1. A15 V3Sb (#223), (221) face: DFT (r2SCAN) surface energy 2.31 J/m2
2. Nb2C (#60), (101) face: DFT (r2SCAN) surface energy 3.02 J/m2
3. Zn5SeS4 (#119), (101) face: r²SCAN+rVV10 surface energy 0.76 J/m2
4. ZnIn2SeS3 (#1), (101) face: DFT (r2SCAN) (remark: may be polar) surface energy 0.52 J/m2
5. CdIn2SnAs4 (I-42m), (103) surface: DFT (r2SCAN) surface energy 0.62 J/m2
6. C14 ScFe2, (10-12) face: DFT (r2SCAN) surface energy 2.00 J/m2
7. double perovskite Cs2AgAsCl6, (111) face: r²SCAN+rVV10 (remark: may be polar) surface energy 0.46 J/m2
8. CaTe (#216), (110) face: r²SCAN+rVV10 surface energy 0.46 J/m2
9. Na3BP2 (P21/c), (010) surface: DFT (r2SCAN) surface energy 0.41 J/m2
10. RbPO2F2 (#62), (100) face: DFT (r2SCAN) surface energy 0.18 J/m2
11. AlAsO3 (#148), (0001) face: DFT (r2SCAN) surface energy 0.03 J/m2
12. Nb8Mo (#69), (133) face: r²SCAN+rVV10 surface energy 2.58 J/m2
13. MnFe8 (I4/mmm), (631) surface: DFT (r2SCAN) surface energy 2.53 J/m2
14. half-Heusler MgPdSb (#216), (100) face: DFT (PBEsol) surface energy 1.10 J/m2
15. HgIn4As4Se (#160), (11-23) face: r²SCAN+rVV10 surface energy 0.68 J/m2
16. TcZnSn4 (#140), (001) face: DFT (r2SCAN) surface energy 0.96 J/m2
17. BiGaTeO6 (#149), (2-1-12) face: DFT (r2SCAN) surface energy 0.99 J/m2
18. CaAgZn (#62), (210) face: DFT (r2SCAN) surface energy 0.83 J/m2
19. MgZnSn2Sb4 (#82), (101) face: r²SCAN+rVV10 surface energy 0.60 J/m2
20. CuIn3Sb2Te2 (#115), (114) face: r²SCAN+rVV10 surface energy 0.50 J/m2
21. BaP8 (#2), (101) face: DFT (r2SCAN) surface energy 0.52 J/m2
22. Mg(SCN)2 (#12), (11-2) face: DFT (r2SCAN) surface energy 0.13 J/m2
23. Cd4Te3S (#115), (100) face: r²SCAN+rVV10 surface energy 0.39 J/m2
24. Ba2Rh2Sn (C2/c), (100) surface: r²SCAN+rVV10 surface energy 0.84 J/m2
25. HfZr3O8 (#1), (111) face: r²SCAN+rVV10 surface energy 1.60 J/m2
26. CsDyCdTe3 (Cmcm), (041) surface: DFT (r2SCAN) surface energy 0.30 J/m2
27. Li3Pd4Sb (#139), (100) face: DFT (r2SCAN) surface energy 0.99 J/m2
28. CaZn2F6 (#162), (2-1-12) face: DFT (r2SCAN) surface energy 0.60 J/m2
29. Ga4SnSb2Te (#121), (112) face: DFT (r2SCAN) (remark: may be polar) surface energy 0.62 J/m2
30. Ag2GaTe3 (#44), (110) face: r²SCAN+rVV10 surface energy 0.38 J/m2
31. IrPdB (#43), (110) face: DFT (r2SCAN) surface energy 2.13 J/m2
32. Ca3Ga2Sn2SiO12 (#142), (101) face: DFT (r2SCAN) (remark: may be polar) surface energy 1.92 J/m2